crystal & system & method & remark & result \\
\hline
clean Ru(0001) & C atom (in C10H9Ru; bonded to H, 2 C and Ru; one of 7 alike) of the adsorbed product of the step RuCp2 → C10H9Ru* + H* (RuCp2 dissociates at a C-H bond of a ring), 0.99 nm⁻² coverage & RPBE ΔSCF on r²SCAN+rVV10 geometries & not checked against measurements; the product may have lower forms; the hole is probably overscreened in this small cell; a charge-transfer final state, so the main line may lie higher & chemical shift of the carbon 1s binding energy relative to C with one H, 2 C and one Ru as neighbours in ruthenocene vapour, with the surface's pre-adsorption work function added -0.26 eV \\
am-SiO₂ with a surface concentration of 4.1 Si-CH₃ moieties per nm² & C atom (bonded to 3 H and C; C-C 1.51 Å) of intact adsorbed AlMe2(OiPr), 0.69 nm⁻² coverage & HSE06 ΔSCF on r²SCAN+rVV10 geometries & not checked against measurements; one small patch, and a learned potential made the glass & C 1s core-level shift (CLS) referenced to the C atom with 3 H and one C as neighbors in an isolated AlMe2(OiPr) molecule -0.11 eV \\
Mo(110)-(2×1) with 0.5 ML of O in threefold hollow sites & C atom (bonded to H, 2 C and Co; one of 5 alike) of intact adsorbed CoCp(CO)2, 0.89 nm⁻² coverage & RPBE ΔSCF on r²SCAN+rVV10 geometries & not checked against measurements & core-level C 1s binding-energy shift (relative to C bonded to H, 2 C and Co in gaseous CoCp(CO)2, after adding the adsorbate-free surface's work function) -1.42 eV \\
hydroxylated monoclinic HfO2(-111), with 2.3 terminal OH and 2.3 bridging OH per nm² & C atom (in C6H17HfN2; bonded to 3 H and N; one of 2 alike) of the adsorbed product of the step O-Hf(NEtMe)3* → O-HfH(NEtMe)2* + MeN=CHMe (earlier: Hf(NEtMe)4 binds at O-H and loses NEtMe as HNEtMe), coverage 0.76 per nm² & PBEsol ΔSCF on r²SCAN+rVV10 geometries & not checked against measurements; the product may have lower forms & C 1s BE shift with respect to C attached to 3 H and one N in gas-phase tetrakis(ethylmethylamino)hafnium -0.21 eV \\
bare Si(100), with buckled dimers (p(2×2)) & C atom (in C2H6B; bonded to 3 H and B; one of 2 alike) of reacted BMe3 (split into C2H6B (on Si) and CH3 (on Si)), coverage 0.85 per nm² & HSE06 ΔSCF on r²SCAN+rVV10 geometries & not checked against measurements; other products may be lower & core-level C 1s binding-energy shift (relative to C bonded to 3 H and B in gaseous BMe3) -0.65 eV \\
pristine α-Al₂O₃(0001) & C atom (bonded to 2 H, N and C; one of 4 alike) of intact adsorbed Zr(NEtMe)4, 0.73 nm⁻² coverage & r²SCAN ΔSCF on r²SCAN+rVV10 geometries & not checked against measurements & core-level C 1s binding-energy shift (relative to C bonded to 2 H, N and C in gaseous Zr(NEtMe)4) -0.21 eV; initial-state part of the C 1s shift (relative to C bonded to 2 H, N and C in gaseous Zr(NEtMe)4) 0.66 eV; final-state (screening) part of the C 1s shift (relative to C bonded to 2 H, N and C in gaseous Zr(NEtMe)4) -0.87 eV \\
clean m-ZrO₂(1̄11) & C atom (bonded to H, O and 2 C) of intact adsorbed iPrOH, 0.75 nm⁻² coverage & r²SCAN ΔSCF on r²SCAN+rVV10 geometries & not checked against measurements & core-level C 1s binding-energy shift (relative to C bonded to H, O and 2 C in gaseous iPrOH) -0.46 eV; initial-state part of the C 1s shift (relative to C bonded to H, O and 2 C in gaseous iPrOH) 0.89 eV; final-state (screening) part of the C 1s shift (relative to C bonded to H, O and 2 C in gaseous iPrOH) -1.35 eV \\